Calculated properties

Crystal & Symmetry & Case & Functional & Result \\
\hline
Ga2CrSbO8 & Cmmm & at 600 K & r²SCAN+U & median mean free path of heat-carrying phonons 11 nm; median heat-carrier speed 3.9 km/s; median τ_ph (heat carriers) 2.2 ps \\
Mg2B2O5 & P-1 & - & r2SCAN & rms displacement of Mg along the a axis at 298 K 0.075 Å; square root of the b-axis mean-square displacement of Mg at 298 K 0.072 Å; root mean square atomic displacement (Mg, ∥ c, 298 K) 0.071 Å; rms displacement of B along the a axis at 298 K 0.076 Å; square root of the b-axis mean-square displacement of B at 298 K 0.065 Å; root mean square atomic displacement (B, ∥ c, 298 K) 0.067 Å \\
orthorhombic erbium chromite & - & - & r²SCAN+U & formation enthalpy -3.27 eV/atom \\
Hf₃O₃N₂ & Cm & holes & r²SCAN with spin–orbit coupling & thermoelectric power (TEP) at 900 K with doping of 1e+18 per cubic centimetre 798 μV K⁻¹; thermoelectric power (TEP) at 900 K with doping of 1e+19 per cubic centimetre 600 μV K⁻¹; thermoelectric power (TEP) at 900 K with doping of 1e+20 per cubic centimetre 402 μV K⁻¹; thermoelectric power (TEP) at 900 K with doping of 1e+21 per cubic centimetre 208 μV K⁻¹ \\
TlCaCo₂Cl₈ & P1̄ & Ca 2p core level, reference: calcium, in space group 225 & r2SCAN & core-electron binding energy (CEBE) measured from the VB top 345.30 eV; BE shift -0.90 eV; initial-state CLS -2.72 eV; core-level shift due to final-state effects 1.82 eV \\
D022 VNi₃ & - & - & r2SCAN & 1D u_rms(V) at 298 K 0.061 Å; 1D u_rms(Ni) at 298 K 0.063 Å \\
ScAlCr₂O₆ & R3 & 300 K & r²SCAN+U & cubic anharmonic force as a percentage of the harmonic force at classical thermal displacements 13; percent of heat-carrying phonon scattering due to four-phonon processes 2; percentage contribution of tunneling to thermal conductivity 1 \\
La₄MnOS₆ & P6₃mc & - & r2SCAN & energy above the convex hull 15 meV/atom; cohesive energy per atom 5.77 eV/atom; ρ 5.06 g/cm3 \\